Simulation summary

near-interface N vacancy in Si3N4/GaN(1-100), 2.5 Å deep in the a-Si3N4 layer measured from interface 2, bonded to 3 Si by HSE (remark: one site in one model; a metastable level; not converged with the cell's size; this method missed its lab check) => transition level above valence band of GaN (+3/+2) 1.56 eV, transition level below conduction band of GaN (+3/+2) 1.65 eV, transition level above valence band of amorphous Si3N4 (+3/+2) 0.59 eV, transition level below conduction band of amorphous Si3N4 (+3/+2) 3.86 eV
a Ga vacancy near the interface of HfO2 on GaN(0001), 3.5 Å into the GaN from interface 1, the Ga face, (0001), of GaN against HfO2, at a site bonded to 4 N by r²SCAN (remark: one site in one model; the same calculation in HSE06 missed its lab check) => transition level above valence band of GaN (-2/-3) 1.53 eV
interstitial H near the SiO2/GaN(1-100) interface, z = 0.1 Å into a-SiO2 (z = 0 at interface 1), nearest bonded atoms 1 O at q = +1 and 1 Si at q = -1 by HSE (remark: one site in one model; one charge is only metastable; the H stays a proton, with its electrons on the stack's own atoms; its depth differs with its charge; this method missed its lab check) => transition level above valence band of GaN (+1/0) 3.47 eV, transition level below conduction band of GaN (+1/0) -0.26 eV, transition level above valence band of amorphous SiO2 (+1/0) 4.37 eV, transition level below conduction band of amorphous SiO2 (+1/0) 3.10 eV